DFT results

The hydrogen–nitrogen complex (H_i–N_O) in monoclinic hafnium dioxide (charge 0, on the O site with 3 Hf at 2.04 to 2.14 Å, atom: O with 4 Hf at 2.12 to 2.28 Å and 1 N at 2.58 Å, 2.6 Å from the defect) was studied in r²SCAN, where its ground-state Bader charge of O equals -1.36 e and its change in O Bader charge relative to the perfect crystal equals -0.01 e.

Within r²SCAN, the nitrogen–carbon complex (NO–CAl) in alpha-aluminium oxide (R-3c) (net charge 0 e) is found to have a net Bader charge of one oxygen atom located 2.9 Å from the centre of the defect of -1.68 e, a ⟨q_Bader⟩ over 2 O atoms at 3.2 Å from the defect centre of -1.67 e, a ⟨q_Bader⟩ over 2 O atoms at 3.3 Å from the defect centre of -1.66 e, a net Bader charge of one aluminum atom located 3.5 Å from the centre of the defect of 2.52 e, a net Bader charge of one aluminum atom located 3.8 Å from the centre of the defect of 2.51 e and a net Bader charge of one aluminum atom located 4.2 Å from the centre of the defect of 2.51 e.

Within r2SCAN on r2SCAN+rVV10 geometries, an O atom (in C2H7HfO2; bonded to C and Hf; accepting an H bond from O; one of 2 alike) of the adsorbed product of the step O-Hf(OMe)3* → O-HfH(OMe)2* + H2C=O (earlier: Hf(OMe)4 monomer binds at O-H and loses OMe as MeOH) on (101) face of alpha-cristobalite SiO2 carrying 4.9 hydroxyls per square nanometre as single silanols (adsorbate coverage of 0.61 per nm²) (remark: the product may have lower forms) is found to have a ground-state Bader charge of O of -1.24 e, a final-state Bader charge of O, including the core-hole charge of -0.71 e, a gain in QTAIM electron population of the adsorbate due to the core hole (exaggerates the charge transfer) of 0.16 and a max–min spread in initial-state O 1s chemical shifts among like atoms of 0.23 eV.